{"formula": "Hf4P", "sg": "Pm-3m", "xc": "MACE-MPA-0 (machine-learned potential)", "compression modulus [GPa]": 141}
{"formula": "Zr-Au-Ga compound ZrAuGa", "sg": "F-43m, cubic", "xc": "DFT-PBEsol", "compression modulus [GPa]": 130}
{"formula": "Na2LiInI4", "sg": "I4/mmm", "xc": "WC", "compression modulus [GPa]": 19}
{"formula": "barium palladium phosphide BaPdP", "sg": "P63/mmc, hexagonal", "xc": "DFT-PBEsol", "compression modulus [GPa]": 76}
{"formula": "ordered Ra2SrSe2.5S0.5", "sg": "C2/m, monoclinic", "xc": "PET-MAD-S 1.6+D3(BJ) (machine-learned potential)", "compression modulus [GPa]": 39}
{"formula": "HgSiF6", "sg": "R-3, rhombohedral", "xc": "PBEsol+D3", "compression modulus [GPa]": 61}
{"formula": "Nb2PtS4Se2", "sg": "P3m1", "xc": "rVV10", "compression modulus [GPa]": 45}
{"formula": "LaIn2NC2", "sg": "P-3m1, trigonal", "xc": "DFT-r2SCAN", "compression modulus [GPa]": 128}
{"formula": "hafnium zirconium tin oxide HfZr2SnO8", "sg": "P-42m, tetragonal", "xc": "MACE-MPA-0 (machine-learned potential)", "compression modulus [GPa]": 220}
{"formula": "sodium beryllium phosphide NaBeP", "sg": "P4/nmm, tetragonal", "xc": "DFT-PBEsol", "compression modulus [GPa]": 54}
{"formula": "barium aluminum niobium oxide Ba2AlNbO6", "sg": "Fm-3m, cubic", "xc": "vdW-DF3-opt1", "compression modulus [GPa]": 172}
{"formula": "ordered AlP0.25As0.5Sb0.25", "sg": "P-42m, tetragonal", "xc": "GAM", "compression modulus [GPa]": 61}